DFT results

Hg on Si's site in 4H-SiC (space group P63mc) (4H polytype, charge 0, spin 1, on the hexagonal site of Si, about Cs symmetry, nucleus: C with 3 Si at 1.84 to 1.85 Å and 1 Hg at 2.21 Å, with the most spin) was studied in r2SCAN on HSE06 geometries, where its net unpaired spin inside the atomic Voronoi polyhedron equals 0.403 electrons. Within PBEsol on HSE06 geometries, a Mg–W defect pair (MgHf–WHf) in monoclinic HfO2 (space group P2_1/c, #14) (charge -2, spin 1, about C1 symmetry, nucleus: Hf with 7 O at 2.04 to 2.24 Å, 3.42 Å from the atom with the most spin) is found to have a net unpaired spin inside the atomic Voronoi polyhedron of 0.008 electrons.